Computed values

| Crystal | Symmetry | Case | Functional | Result |
|---|---|---|---|---|
| CuTaS₃ | Pnma, No. 62 | Cu monovacancy (V_Cu) | the study of a defect (r2SCAN, against HSE06's band edges) | defect's formation energy in mid-gap, under the growth that favours it 0.71 eV |
| CuPd2Te2 | C2 | - | r²SCAN | volume 21 Å³ per atom |
| rutile TiO₂ | P4₂/mnm, No. 136 | - | r2SCAN+rVV10 | net moment 0.0 μB per atom |
| Re₃Ir | P6₃/mmc, No. 194 | - | r²SCAN | shear modulus 219 GPa; Young's modulus 553 GPa |
| Bi₂Sc₂In₂S₉ | P2₁/m, No. 11 | - | r2SCAN+rVV10 | density 4.91 g/cm³; energy above competing phases 20 meV/atom; cohesive energy 4.23 eV/atom |
| GeSi₂O₆(11-1) slab | C2/c, No. 15 | - | r2SCAN+rVV10 | semilocal electron affinity 3.32 eV; semilocal ionisation energy 8.64 eV |
| PtCu | P-6m2 | (10-10) surface | GGA-PBEsol | surface energy 1.9 J/m² |
| Si₅O(AsO₄)₆ | R-3, No. 148 | - | LDA | volume 13 Å³ per atom |
| Ta₂C(10-10) slab | P6₃/mmc, No. 194 | - | r²SCAN | work function 4.8 eV |
| BSe | R-3m | start: r²SCAN | G₀W₀@r2SCAN | least direct gap by G0W0 from r2SCAN 4.33 eV; excess of the least direct gap over the band gap by G0W0 from r2SCAN 1.29 eV |
| Zr₅Se₄ | I4/m, No. 87 | - | r²SCAN | elongation of the equilibrium shape 2.04; flatness of the equilibrium shape 1; share of the equilibrium shape on its main form of face 72 %; mean surface energy of the equilibrium shape 0.71 J/m²; formation energy of a 5 nm particle -1.138 eV per atom; sphericity of the equilibrium shape 0.82 |
| Pt2Hf5N4 | R-3m | - | r²SCAN | energy of formation -1.6 eV per atom |
| KHf₂ZrC₂O₂ | R-3m, No. 166 | - | r²SCAN | net moment 0.0 μB per atom |
| ScRe4N3 | P-6m2 | - | r²SCAN | density 15.27 g/cm³; cohesive energy 6.54 eV/atom; states at Fermi level 0.264 per eV per atom |
| Na(HNO₃)₃(NO₃) | R3, No. 146 | - | r2SCAN+rVV10 | energy of formation -0.6 eV per atom |
| Pb4Pt3Sn5O24 | P2 | - | HSEsol | volume 12 Å³ per atom |